{"formula": "gaseous MoCl(CO)4", "case": "name: tetracarbonylchloromolybdenum", "xc": "G0W0@ωB97X-D3(BJ)//ωB97X-D3(BJ)", "remark": "not checked against measurements", "IE of occupied level 7, numbered from the top with degenerate levels merged [eV]": 12.1, "IE of occupied level 8, numbered from the top with degenerate levels merged [eV]": 14.6, "IE of occupied level 9, numbered from the top with degenerate levels merged [eV]": 15.4, "IE of occupied level 10, numbered from the top with degenerate levels merged [eV]": 15.9, "IE of occupied level 11, numbered from the top with degenerate levels merged [eV]": 16.1, "IE of occupied level 12, numbered from the top with degenerate levels merged [eV]": 16.5}
{"formula": "α-quartz silicon(IV) oxide", "case": "interstitial hydrogen atom paired with a substitutional aluminum impurity at the silicon site, total magnetic moment 1 μB for q = +1 and 0 μB for q = 0", "xc": "HISS", "remark": "from an extrapolated curve; such values missed their lab check", "E(q = +1, R_eq of q = 0) − E(q = +1, R_eq of q = +1) [eV]": 1.30, "Huang–Rhys factor in charge state +1, starting from the geometry of charge state 0": 24}
{"formula": "beta-trisilicon tetranitride", "case": "substitutional rhodium impurity at the silicon site, charge -2, spin 3/2, about Cs symmetry, nucleus: N with 2 Si at 1.65 Å and 1 Rh at 2.07 Å, 2.07 Å from the atom with the most spin", "xc": "r2SCAN on HSE06 geometries", "remark": "in a test radical the isotropic part was over 25% off the all-electron value", "¹⁴N Fermi contact hyperfine constant [MHz]": 13.6, "nitrogen-14 anisotropic hyperfine parameter (A∥ − a)/2 [MHz]": 1.18}
{"formula": "O vacancy near the polar 4H-SiC/SiO2 interfaces (model 3)", "case": "5.6 Å into the amorphous SiO2 from interface 1, the Si face, (0001), of 4H-SiC against SiO2, total charge 0, reaction: Si-Si + H2 → Si-H + H-Si", "xc": "r2SCAN + harmonic transition-state theory", "remark": "one path at one site in one model; may include a change elsewhere in the stack; only H's modes are counted; no tunnelling; not checked against measurements", "forward H/D kinetic isotope effect at 125 °C": 1.4, "forward H/D kinetic isotope effect at 400 °C": 1.7, "reverse H/D kinetic isotope effect at 125 °C": 2.2, "reverse H/D kinetic isotope effect at 400 °C": 1.8}
{"formula": "amorphous 2:3:1 indium-gallium-zinc oxide", "case": "In atom (bonded to 6 O at 2.12 to 2.32 Å), melt-quench model no. 5, without defects", "xc": "HSE06 on r2SCAN geometries", "remark": "such values missed their lab check, which had only other elements; a learned potential made the glass", "nuclear quadrupole interaction constant C_Q(¹¹⁵In) [MHz]": 208}
{"formula": "aluminium nitride", "case": "nitrogen self-interstitial paired with a substitutional scandium impurity at the aluminum site, charge -3, Cs symmetry, local vibrational mode: the highest of 3, mostly of atoms other than the defect's N", "xc": "r²SCAN", "harmonic frequency ω [cm-1]": 1093, "harmonic vibrational frequency (72-site supercell, single k-point) [cm-1]": 1077, "localised-mode wavenumber in the harmonic approximation for ¹⁵N rather than ¹⁴N on the defect's N site [cm-1]": 1090, "harmonic wavenumber ν̃ with one nitrogen-14 atom 2.28 Å from the defect's nitrogen replaced by nitrogen-15 [cm-1]": 1066}
{"formula": "glassy ZrSiO4", "case": "one N2 molecule, min.-energy site, 1 cell, d(center–nearest atom) = 2.47 Å in pristine glass, min. contact d(N···O) = 2.62 Å", "xc": "rev-vdW-DF2 on r2SCAN+rVV10 geometries", "remark": "not checked against measurements; a learned potential made the glass", "E(host + dissolved gas) − E(host) − E(free gas) [eV]": 0.30}
{"formula": "Ru(0001), with a quarter layer of O in hcp hollows (2×2)", "case": "surface O atom (bonded to 3 Ru, and to Hf of the adsorbate; 0.1 Å above the adsorbate-free surface's top heavy atom) beside intact adsorbed Hf(MeCp)2Me(OMe), coverage 0.57 per nm²", "xc": "r2SCAN ΔSCF on r2SCAN+rVV10 geometries", "remark": "its lab check passed, but had no case like this; at best metastable, as a reacted form is lower", "O 1s core-level binding energy relative to E_F (calibrated against one experimental peak) [eV]": 530.51}
{"formula": "Mg-substituted polar orthorhombic Hf0.5Zr0.5O2 with Mg on 6.25% of cation sites and 3.12% of the O sites vacant to compensate it", "case": "polar-phase (111) in-plane lattice, ε_∥ = 0%, this phase in its lowest-energy epitaxial orientation, single quasirandom Hf15Zr15Mg2O62 supercell", "xc": "r²SCAN", "remark": "not checked against measurements", "short lattice constant of the pseudocubic cell [Å]": 5.063, "intermediate pseudocubic lattice parameter [Å]": 5.077, "longest pseudocubic axis [Å]": 5.246}
{"formula": "As-doped ZnO (P63mc, 6.25% of Zn sites substituted, 2.6×10²¹ cm⁻³)", "case": "neutral dopants repeated periodically, r2SCAN lattice constants of the undoped host, site symmetry m (C_s), SOC neglected", "xc": "r²SCAN", "remark": "not checked against measurements", "ΔE on doping of the lowest split VBM level [eV]": -0.105, "VBM spectral weight (lowest split component) [%]": 12, "energy of the second-lowest VBM-derived level in the doped crystal relative to the undoped VBM [eV]": -0.003, "second-lowest-sublevel spectral weight of the split valence band edge E_v [%]": 54}
{"formula": "COH* → CO* + H* on Si/Ti-terminated Ti5Si3(0001)", "xc": "rev-vdW-DF2", "remark": "this method missed its lab check; the program warned about an electronic state", "activation energy from the adsorbed reactant [eV]": 0.30}
{"formula": "amorphous In-Ga-Zn oxide (In:Ga:Zn = 3:1:1)", "case": "Zn atom (bonded to 4 O; 2.89 Å from the defect) at an O vacancy (charge 0; the missing O was bonded to 3 In and 1 Zn; nearest metals In at 2.0 Å, In at 2.1 Å, Zn at 2.5 Å, In at 2.7 Å and Zn at 2.9 Å)", "xc": "r²SCAN", "remark": "such values missed their lab check; a learned potential made the glass; it may ionize in a larger cell; the sign means little, as η is near 1", "electric quadrupole interaction constant C_Q(⁶⁷Zn) [MHz]": 20.6, "EFG asymmetry parameter η": 0.93}
{"formula": "non-crystalline InGaZnO4", "case": "O atom (bonded to 2 In and 2 Zn; 2.69 Å from the defect) at an O vacancy with one H 2.3 Å away (charge -1; as H on metal; the missing O was bonded to 1 In and 2 Ga; the metals nearest to the vacant site are Ga at 1.5 Å, Zn at 1.6 Å, Zn at 2.3 Å, Ga at 2.5 Å and Ga at 3.0 Å)", "xc": "r²SCAN", "remark": "such values missed their lab check; a learned potential made the glass; metals trap two of the electrons, and in HSE06 such forms are almost never as stable as charge +1", "¹⁷O quadrupole coupling constant (C_Q) [MHz]": 2.49, "EFG asymmetry parameter η": 0.76}
{"formula": "first intermediate species in the mechanism by which HF2⁻ splits the Mo–O linkage of MoO2(OH)–OMoO2OH (a molecular cluster model of MoO3) in water", "case": "4 further explicit waters, etchant at 1 mol/L, a path on which the metal first binds the new group; at this point: with the bond whole and a new group other than water on the metal", "xc": "B3LYP-D4/C-PCM", "d(Mo–O) for the bond to the leaving group [Å]": 1.921, "Mo–F bond distance (new bond) [Å]": 1.929, "angle θ between the newly formed bond and the bond to the leaving group (LG) [deg]": 154}
{"formula": "3R-moly disulfide", "case": "substitutional beryllium impurity at the molybdenum site", "xc": "DD-RSH-CAM", "remark": "a further charge may be stable", "highest stable charge state [e]": 0.00}
{"formula": "the transition state of the gas-phase silylation PtCl2(CO)2 + Si2Cl6 → Pt(SiCl3)Cl(CO)2 + SiCl4", "case": "singlet path", "xc": "ωB97X-D3(BJ)", "distance between the Si and Cl atoms of the bond being made [Å]": 2.14, "Mayer bond order of the incipient Si···Cl bond": 0.86}
{"formula": "O3/monoclinic WO3(001) adsorption system, bare surface", "case": "molecularly adsorbed at 0.92 per nm²", "xc": "RPBE-D3//r2SCAN+rVV10", "energy of adsorption, negative when adsorption is favorable [eV]": -0.28}
{"formula": "bare (0001)-oriented α-Al2O3 substrate", "case": "ordered monolayer of the carboxylic acid C7HF5O2 (R-COOH → RCOO* + H*, R = pentafluorophenyl, H* on a surface anion), 2.56 molecules/nm², 1 per cell", "xc": "optB88-vdW on rev-vdW-DF2 geometries", "remark": "not checked against measurements", "per-molecule reaction energy ΔE_r (from the uncoated surface and gaseous reactant, ΔE_r < 0 favorable) [eV]": -2.95}
{"formula": "bare InAs(110) surface", "case": "F atom (bonded to In of the surface) of the adsorbed product of the step WF6 → WF5* + F*, coverage 0.64 × 10¹⁴ cm⁻²", "xc": "HSE06 ΔSCF on r2SCAN+rVV10 geometries", "remark": "not checked against measurements; the product may have lower forms", "F 1s BE shift (reference: F attached to W in WF6 vapor) [eV]": -6.31}
{"formula": "the reaction Ru(chd)(CO)3* → Ru(cyclo[CH2CHCHCHCHCH])(CO)3* + H* on Al-terminated RuAl(100) precovered with 16.1 H per nm²", "case": "1.61 nm² cell, chd: 1,3-cyclohexadiene", "xc": "optB88-vdW//rev-vdW-DF2", "remark": "the same calculation in rev-vdW-DF2 missed its lab check on clean surfaces' barriers; it binds differently on the clean surface", "transition-state energy relative to that on the clean surface, both referenced to the gas phase [eV]": -0.31}
{"formula": "Cu at the Σ3 (112)[1-10] symmetric tilt grain boundary of bcc W", "case": "solute on the W site 1.4 Å away from the interface plane, boundary area of 0.74 nm² per solute atom", "xc": "r²SCAN", "remark": "this method missed its lab check", "segregation energy relative to a substitutional site in bulk W (negative = favorable segregation) [eV]": -0.45}
{"formula": "Si2Cl6 on rutile TiO2(110) with a fluorinated surface of 5.2 terminal and 5.2 bridging F per nm²", "case": "coverage 0.87 per nm², reacted: split into 2 × SiFCl3 (with F from the surface, unbound), 1 Si-Si bond opened", "xc": "RPBE-D3//r2SCAN+rVV10", "remark": "not checked against measurements; electrons probably enter the slab's conduction band, so it's sensitive to the cell and method; depends on the slab's thickness; the surface is metastable, as it has a lower form; other products may be lower", "E_ads for reactive adsorption from the gas phase (negative if exothermic) [eV]": -2.55}
{"formula": "ordered In0.25Al0.75As", "sg": "P-43m, cubic", "case": "substitutional titanium impurity at the aluminum site, alloy with ordered site occupancies", "xc": "r2SCAN with HSE06 band edges", "remark": "this method missed its lab check", "highest stable charge state [e]": 1, "lowest stable charge state [e]": -1}
{"formula": "Mg in place of one N atom in the top plane of the N-terminated ε-TaN(10-11) surface", "case": "Mg relaxes off the site", "xc": "RPBE on rescaled rev-vdW-DF2 geometries", "remark": "the same calculation in rev-vdW-DF2 missed its lab check on pure metals; reference state: metastable, as a structure with a displaced host atom lies over 1 eV lower", "segregation energy relative to the equivalent site 4.8 Å below the surface (negative if this site is favored) [eV]": -7.67}
{"formula": "tungsten monocarbide", "sg": "P-6m2, hexagonal", "case": "beryllium diffusion by exchange with a vacancy, W-site substitutional–vacancy pair, vacancy also on the W site", "xc": "PBEsol on r2SCAN geometries", "remark": "not checked against measurements; activation energies built on it missed their lab check", "migration barrier within the (001) plane [eV]": 3.60, "E_m (3D), upper bound [eV]": 4.30, "peak energy of the highest impurity–vacancy exchange step, measured from the most strongly bound impurity–vacancy pair [eV]": 0.81}
{"formula": "monoclinic hafnium(IV) oxide", "sg": "P2_1/c, monoclinic", "case": "substitutional lutetium impurity at the hafnium site paired with a substitutional carbon impurity at the oxygen site, ground-state configuration in each charge state", "xc": "HSE", "remark": "not checked against measurements", "formation energy change ΔE_form at the VBM for defect charge +3 and a -1.5% hydrostatic change in cell volume [meV]": 162, "formation energy change ΔE_form at the VBM for defect charge +3 and a +1.5% hydrostatic change in cell volume [meV]": -209, "E_form(ε_biax = -2%) − E_form(ε_biax = 0), (001) plane, q = +3, E_F = E_V [meV]": 199, "E_form(ε_biax = +2%) − E_form(ε_biax = 0), (001) plane, q = +3, E_F = E_V [meV]": -381, "formation energy relative to the unstrained crystal at -1% strain under [100] uniaxial stress, charge +3, Fermi energy at the valence band edge [meV]": -17, "formation energy relative to the unstrained crystal at +1% strain under [100] uniaxial stress, charge +3, Fermi energy at the valence band edge [meV]": 3}
{"formula": "an O vacancy near the interface of monoclinic HfO2(001) on amorphous SiO2", "case": "0.8 Å into the monoclinic HfO2 from interface 2, total charge 0, reaction: among the atoms of the O vacancy + H2, a step that forms Hf-H", "xc": "HISS", "remark": "one path at one site in one model; a more direct path may be much lower; the start was held apart, and is no minimum; a doubtful saddle; no saddle lies above both ends; not checked against measurements", "E_TS − E_IS [eV]": 0.00}
{"formula": "gaseous SnMe3(OiPr)", "case": "name: isopropoxotrimethyltin", "xc": "G0W0@ωB97X-D3(BJ)//ωB97X-D3(BJ)", "remark": "not checked against measurements", "IE of occupied level 14, numbered from the top with degenerate levels merged [eV]": 22.5, "IE of occupied level 15, numbered from the top with degenerate levels merged [eV]": 24.0, "IE of occupied level 16, numbered from the top with degenerate levels merged [eV]": 29.5}
{"formula": "bare aluminum (111) substrate", "case": "band of the symmetric N-C stretch of CH3 bonded to N (4 modes per cell) at the reacting site after the step Hf(NMe2)4 → Hf(NMe2)3* + NMe2*, 1.1 nm² per periodic cell", "xc": "r2SCAN+rVV10", "remark": "such values missed their lab check in r2SCAN+rVV10; the product may have lower forms", "intensity-weighted band centre (harmonic) [cm-1]": 962, "harmonic band position after H → D exchange [cm-1]": 829}
{"formula": "top-layer SnSSe (Se-Sn-S from the bottom) over bottom-layer GaSe, AbbA BcA stacking", "case": "site order bottom to top, uppercase = anion, coherently strained layers", "xc": "DFT-LDA", "remark": "not checked against measurements", "E_v vs. top-surface vacuum level [eV]": -6.223, "energy of the conduction band bottom with the top-side vacuum level set to zero [eV]": -5.598}
{"formula": "interstitial H near the interface of Al2O3 on As-terminated GaAs(001)", "case": "3.5 Å into the amorphous Al2O3 from interface 2, the lower As-terminated (001) face of GaAs against Al2O3, bonded to 1 O at charge +1, bonded to 1 Al at charge -1, Fermi level at the VBM of GaAs, against H2 molecules", "xc": "HISS", "remark": "one site in one model; not checked against measurements", "formation energy (q = +1) [eV]": 0.67}
{"formula": "RuTi", "sg": "Pm-3m, cubic", "case": "lithium diffusion by exchange with a vacancy, Ti-site substitutional–vacancy pair, vacancy also on the Ti site", "xc": "r²SCAN", "remark": "this method missed its lab check; may not be converged with the cell's size; an upper bound", "Q at fixed vacancy concentration [eV]": 3.03}